Calculated properties

CoSi2 (Fm-3m), Si_Co–V_Co defect complex
functional: PBEsol + transition-state theory with r2SCAN vibrations
remark: the same calculation in r2SCAN missed its lab check on diffusion in compounds; the vibrations may not be converged with the k-points
lg D of the migrating defect, D in cm² s⁻¹, 300 °C: -21.1

vacant Li site on the Al–Li-terminated (110) surface of Al3Li in the cubic L12 phase, top atoms rearranged into the most stable geometry found in the bulk-terminated surface cell
functional: RPBE + transition-state theory with r2SCAN vibrations
remark: the same calculation in r2SCAN missed its lab check on pure metals' adatoms; this form of the face wouldn't be stable in equilibrium
log10 of the single-defect diffusivity in the [001] direction in cm² s⁻¹ at 300 °C: -5.0
base-10 logarithm of the surface mass-transport coefficient δD in cm³ s⁻¹ in the [001] direction at 100 °C, stoichiometric material: -20.8
base-10 logarithm of the surface mass-transport coefficient δD in cm³ s⁻¹ in the [001] direction at 300 °C, stoichiometric material: -16.9
base-10 logarithm of the surface mass-transport coefficient δD in cm³ s⁻¹ in the [001] direction at 400 °C, stoichiometric material: -15.8

vacancy on the Rh sublattice at the Al-terminated (210) surface of CsCl-type RhAl, most stable termination, unreconstructed
functional: RPBE + transition-state theory with r2SCAN vibrations
remark: the same calculation in r2SCAN missed its lab check on pure metals' adatoms
log10 of the single-defect diffusivity in the [001] direction in cm² s⁻¹ at 300 °C: -16.2
base-10 logarithm of the surface mass-transport coefficient δD in cm³ s⁻¹ in the [001] direction at 100 °C, stoichiometric material: -43.9
base-10 logarithm of the surface mass-transport coefficient δD in cm³ s⁻¹ in the [001] direction at 300 °C, stoichiometric material: -31.7
base-10 logarithm of the surface mass-transport coefficient δD in cm³ s⁻¹ in the [001] direction at 400 °C, stoichiometric material: -28.3

Pt vacancy on Al-terminated fluorite PtAl2(111), most stable termination, unreconstructed
functional: RPBE + transition-state theory with r2SCAN vibrations
remark: the same calculation in r2SCAN missed its lab check on pure metals' adatoms
log10 D of the defect itself, not weighted by its concentration, in cm²/s at 300 °C: -18.4
common logarithm of the surface mass-transport product δD (cm³/s) in stoichiometric material at 100 °C: -54.2
common logarithm of the surface mass-transport product δD (cm³/s) in stoichiometric material at 300 °C: -38.1
common logarithm of the surface mass-transport product δD (cm³/s) in stoichiometric material at 400 °C: -33.7

the Al vacancy on Al-terminated I4/mmm Al4Ca(112), ideal cut, lowest-energy termination
functional: PBEsol + transition-state theory with r2SCAN vibrations
remark: the same calculation in r2SCAN missed its lab check on pure metals' adatoms; a lower path may exist
log10 of the surface-defect hopping diffusivity in cm²/s at 300 °C, transverse to [-110]: -8.8
log10 of the surface mass-transport diffusivity δD (cm³/s) at 100 °C across [-110], stoichiometric crystal: -31.1
log10 of the surface mass-transport diffusivity δD (cm³/s) at 300 °C across [-110], stoichiometric crystal: -22.7
log10 of the surface mass-transport diffusivity δD (cm³/s) at 400 °C across [-110], stoichiometric crystal: -20.4

Cu vacancy on Al/Cu-terminated D513 Cu2Al3(11-20), surface reconstruction not considered
functional: PBEsol + transition-state theory with r2SCAN vibrations
remark: the same calculation in r2SCAN missed its lab check on pure metals' adatoms; this ideal face wouldn't be stable in equilibrium
log10 of the surface-defect hopping diffusivity in cm²/s at 300 °C, transverse to [001]: -11.3
log10 of the surface mass-transport diffusivity δD (cm³/s) at 100 °C across [001], stoichiometric crystal: -30.1
log10 of the surface mass-transport diffusivity δD (cm³/s) at 300 °C across [001], stoichiometric crystal: -22.6
log10 of the surface mass-transport diffusivity δD (cm³/s) at 400 °C across [001], stoichiometric crystal: -20.5

AlZr3 (Pm-3m), Al_Zr–V_Zr defect complex
functional: PBEsol + transition-state theory with r2SCAN vibrations
remark: the same calculation in r2SCAN missed its lab check on diffusion in compounds
lg D of the migrating defect, D in cm² s⁻¹, 300 °C: -11.3

IrSi (Pnma), iridium self-interstitial (Ir(i))
functional: PBEsol + transition-state theory with r2SCAN vibrations
remark: the same calculation in r2SCAN missed its lab check on diffusion in compounds; the perfect crystal would probably distort at 0 K; a lower path may exist; the crystal distorts easily, so it may depend on the cell
log₁₀ of the defect's own diffusivity parallel to a (cm²/s, not multiplied by defect concentration) at 300 °C: -20.3